Formula & Symmetry & System & measured & Theory & Remark & Result \\
\hline
Zr$_{3}$IrCoNiAl$_{3}$ & P$\bar{6}$2c, #190 & - & - & PBEsol & - & DOS near E$_{F}$ (about ±0.4 eV) 0.543 states/eV per atom; E − E(P$\bar{6}$ ordering) 4.506 meV atom⁻¹ \\
In3BiO7 & Cmcm & - & - & PBEsol & - & DOS near E$_{F}$ (about ±0.4 eV) 0.221 states/eV per atom \\
Mn$_{16}$PbGe & C2/m, #12 & - & - & HSE06 & - & DOS near E$_{F}$ (about ±0.4 eV) 0.521 states/eV per atom \\
WCu$_{3}$ & Pmmn, #59 & lattice fixed to that of WNi$_{3}$ & - & HSE06 & - & DOS near E$_{F}$ (about ±0.4 eV) 0.473 states/eV per atom \\
Li$_{7}$Mn$_{5}$O$_{12}$ & P2/m, #10 & -2% isotropic strain within the (100) plane & - & PBEsol & - & DOS near E$_{F}$ (about ±0.4 eV) 0.266 states/eV per atom; spin polarization around the Fermi energy -98.04 %; maximum local spin moment 2.159 μ_B; strain energy 6.536 meV atom⁻¹; mean in-plane stress (negative in compression) -6.567 GPa \\
Ti$_{4}$S$_{2}$Se$_{5}$Te & P3m1, #156 & lattice fixed to that of Hf$_{4}$S$_{2}$Se$_{5}$Te & - & MS1 & doubtful: the average over energy may be far from the value at the Fermi level itself, and can even change the other way & DOS near E$_{F}$ (about ±0.4 eV) 0.473 states/eV per atom \\
Co3Au3In2 & Pm & - & - & HSE06 & - & DOS near E$_{F}$ (about ±0.4 eV) 0.283 states/eV per atom; maximum local spin moment 1.960 μ_B \\
TiRhCoGa & I-4m2 & - & - & HISS & - & DOS near E$_{F}$ (about ±0.4 eV) 0.229 states/eV per atom; maximum local spin moment 1.705 μ_B \\
Mn$_{3}$Se$_{4}$ & Fd$\bar{3}$m, #227 & - & - & optPBE-vdW & not the ground state & DOS near E$_{F}$ (about ±0.4 eV) 0.670 states/eV per atom; spin polarization around the Fermi energy 24.51 %; maximum local spin moment 4.140 μ_B \\
SnGe$_{10}$C$_{3}$ & Imm2, #44 & - & - & GFN1-xTB (tight binding) & - & DOS near E$_{F}$ (about ±0.4 eV) 0.208 states/eV per atom \\
Sc2TeSe & R3m & R3m order with 40% unlike pairs & - & mTASK & - & DOS near E$_{F}$ (about ±0.4 eV) 0.413 states/eV per atom \\
NiTi2S4 & C2/m & - & - & PBEsol & - & DOS near E$_{F}$ (about ±0.4 eV) 0.445 states/eV per atom; shear modulus (VRH average) 64.67 GPa; Young's modulus E in the Hill approximation 160.9 GPa; ν (Hill average) 0.244; polycrystalline longitudinal sound velocity 6.598 km/s; transverse acoustic velocity v$_{T}$ in polycrystalline form 3.838 km/s \\
HfZrTa4Mo2C6 & Pm & +1.5% biaxial strain in the (010) plane, other dimensions held & - & PBEsol & - & DOS near E$_{F}$ (about ±0.4 eV) 0.335 states/eV per atom; strain energy 11.17 meV atom⁻¹; mean in-plane stress (negative in compression) 9.496 GPa \\
TiMo$_{3}$Se$_{5}$Te$_{3}$ & Cm, #8 & +2.25% isotropic strain within the (100) plane & - & OFR2 & - & DOS near E$_{F}$ (about ±0.4 eV) 0.410 states/eV per atom \\
Al3Sb2As & Cmcm & +2.4% uniaxial strain along [001] & - & HSEsol & - & DOS near E$_{F}$ (about ±0.4 eV) 0.279 states/eV per atom \\
Ru6Rh4CuNi & P3m1 & - & - & PBEsol & - & DOS near E$_{F}$ (about ±0.4 eV) 1.121 states/eV per atom \\
Pt$_{5}$NiAs & P4/mmm, #123 & - & - & optB88-vdW & - & DOS near E$_{F}$ (about ±0.4 eV) 1.085 states/eV per atom; maximum local spin moment 0.716 μ_B \\
WNi$_{2}$Si$_{3}$ & Pmc2$_{1}$, #26 & +1.5% (100) biaxial strain, out-of-plane dimension fixed & - & r²SCAN & - & DOS near E$_{F}$ (about ±0.4 eV) 0.254 states/eV per atom; strain energy 7.020 meV atom⁻¹; mean in-plane stress (negative in compression) 5.787 GPa \\
Sc$_{2}$Hf$_{5}$ZrN$_{8}$ & I4/mmm, #139 & P = 6 GPa & - & SCAN & - & DOS near E$_{F}$ (about ±0.4 eV) 0.271 states/eV per atom \\
Ba$_{4}$Sn$_{2}$Bi$_{5}$ & P2/m, #10 & - & - & HISS & - & DOS near E$_{F}$ (about ±0.4 eV) 0.374 states/eV per atom \\
Cu$_{4}$As$_{6}$N$_{12}$O & I$\bar{4}$3m, #217 & lattice fixed to that of Cu$_{4}$P$_{6}$N$_{12}$O & - & r²SCAN & - & DOS near E$_{F}$ (about ±0.4 eV) 0.449 states/eV per atom \\
selenospinel CuRh$_{2}$Se$_{4}$ & - & - & - & SCAN & - & DOS near E$_{F}$ (about ±0.4 eV) 0.440 states/eV per atom \\
HfZrCu$_{2}$Ga$_{2}$ & P$\bar{6}$m2, #187 & under uniaxial strain of +1% in the [0001] direction & - & BEEF-vdW & - & DOS near E$_{F}$ (about ±0.4 eV) 0.686 states/eV per atom; strain energy 0.410 meV atom⁻¹; axial stress under uniaxial loading (tensile positive) 0.799 GPa \\
Cr$_{8}$N & P4$_{2}$/mnm, #136 & lattice fixed to that of V$_{8}$N & - & PBEsol & - & DOS near E$_{F}$ (about ±0.4 eV) 1.150 states/eV per atom; shear modulus (VRH average) 86.04 GPa; Young's modulus E in the Hill approximation 217.1 GPa; C$_{11}$ 257.1 GPa; C$_{12}$ 116.5 GPa; C$_{13}$ 74.96 GPa \\
NiSe2 & Pa-3 & - & - & LDA & - & DOS near E$_{F}$ (about ±0.4 eV) 0.636 states/eV per atom \\
VMo$_{3}$SSe$_{7}$ & Pm, #6 & - & - & r2SCAN-L & - & DOS near E$_{F}$ (about ±0.4 eV) 0.317 states/eV per atom \\
Ta$_{6}$Nb$_{6}$PdPt$_{3}$ & R3, #146 & - & - & r²SCAN & - & DOS near E$_{F}$ (about ±0.4 eV) 0.973 states/eV per atom \\
UIr$_{2}$Si$_{2}$ & I4/mmm, #139 & - & UIr2Si2 (CaBe2Ge2 type, P4/nmm): ordered moment 0.1 μB (for U, neutron diffraction) & HISS & - & DOS near E$_{F}$ (about ±0.4 eV) 0.284 states/eV per atom; maximum local spin moment 2.010 μ_B \\
HfFe$_{2}$Pd$_{9}$ & P4/mmm, #123 & +2% (110) biaxial strain, out-of-plane dimension fixed & - & mTASK & - & DOS near E$_{F}$ (about ±0.4 eV) 0.480 states/eV per atom; spin polarization around the Fermi energy -21.35 %; maximum local spin moment 3.818 μ_B \\
Pt$_{2}$Al & Pmma, #51 & -1% isotropic strain within the (100) plane & - & rMS-RPBEl & - & DOS near E$_{F}$ (about ±0.4 eV) 0.238 states/eV per atom \\
V2Co4PtGeSi4 & I4mm & - & - & r²SCAN & - & DOS near E$_{F}$ (about ±0.4 eV) 0.411 states/eV per atom; spin polarization around the Fermi energy 21.80 %; maximum local spin moment 0.713 μ_B \\
L10 MnGa & - & under uniaxial strain of +3% in the [110] direction & - & r²SCAN & not the ground state & DOS near E$_{F}$ (about ±0.4 eV) 0.721 states/eV per atom; maximum local spin moment 2.845 μ_B \\